First-principles data

Crystal  Space group  Case  Functional  Remark  Result
HfZrC2  P4/mmm  -3.6% uniaxial strain along [001], other dimensions held  PET-MAD-S 1.6 (machine-learned potential)  -  lowest optical phonon at the zone centre (negative if imaginary) 175.9 cm⁻¹
WC (tungsten carbide)  #194  -  DFT-PBE  -  lowest optical phonon at the zone centre (negative if imaginary) 159.8 cm⁻¹
NbW<sub>2</sub>Mo intermetallic  #47  -  DFT-PBEsol  -  lowest optical phonon at the zone centre (negative if imaginary) 154.6 cm⁻¹
MgCu2-type ZrW<sub>2</sub>  -  ε<sub>biax</sub> = -3.6% in the (001) plane  PW91  -  lowest optical phonon at the zone centre (negative if imaginary) 131.2 cm⁻¹
Sn<sub>2</sub>GeSi  #115  at 4.5 GPa  DFT (LDA)  -  lowest optical phonon at the zone centre (negative if imaginary) 52.49 cm⁻¹
TiWCu6  Pmm2  -  EAM (force field)  -  lowest optical phonon at the zone centre (negative if imaginary) 50.52 cm⁻¹
wurtzite GaN  #186  ε<sub>biax</sub> = +0.8% in the (10-10) plane  DFT-PBE  -  lowest optical phonon at the zone centre (negative if imaginary) 136.8 cm⁻¹
Li<sub>4</sub>GeCS<sub>6</sub>  #8  -  PET-MAD-S 1.6 (machine-learned potential)  -  lowest optical phonon at the zone centre (negative if imaginary) 62.00 cm⁻¹
K<sub>2</sub>ZnF<sub>2</sub>Cl<sub>2</sub>  #139  -  PET-MAD-S 1.6 (machine-learned potential)  -  lowest optical phonon at the zone centre (negative if imaginary) -54.97 cm⁻¹
Ba2CuO2Cl  R-3m  -  DFT-PBEsol  -  lowest optical phonon at the zone centre (negative if imaginary) 44.98 cm⁻¹; mean electronic relative permittivity 3.789; long-wavelength refractive index (mean over directions) 1.947; birefringence (extraordinary less ordinary index) -0.091
tetragonal perovskite SrHfO<sub>3</sub>  -  -  DFT-PBEsol  -  lowest optical phonon at the zone centre (negative if imaginary) -71.02 cm⁻¹; mean electronic relative permittivity 4.444; long-wavelength refractive index (mean over directions) 2.108; birefringence (extraordinary less ordinary index) 0.033
Sb<sub>2</sub>SeTe<sub>2</sub>  -  two-dimensional crystal, biaxial strain ε<sub>∥</sub> = +2.4%  PET-OMat-S (machine-learned potential)  -  lowest optical phonon at the zone centre (negative if imaginary) 45.56 cm⁻¹
AgTl  P4/mmm  -  PET-OMat-S (machine-learned potential)  doubtful: it relaxed to a cell whose proportions differ from the given one's by over 8%  lowest optical phonon at the zone centre (negative if imaginary) 60.32 cm⁻¹
MnCoNi<sub>2</sub> intermetallic  #12  -  MEAM (force field)  -  lowest optical phonon at the zone centre (negative if imaginary) 158.8 cm⁻¹
Ge<sub>5</sub>Sn<sub>7</sub>  #156  -  DFT-r2SCAN  -  lowest optical phonon at the zone centre (negative if imaginary) 27.41 cm⁻¹
Co<sub>2</sub>Cu intermetallic  #139  -  EAM (force field)  -  lowest optical phonon at the zone centre (negative if imaginary) 180.3 cm⁻¹